CdTe in F-43m, in tension along [111], other stresses relaxed | r2SCAN | shortest Cd–Te bond length at peak stress among bonds present in the unstrained crystal: 2.86 Å | length of the longest original Cd–Te bond at the stress maximum: 3.19 Å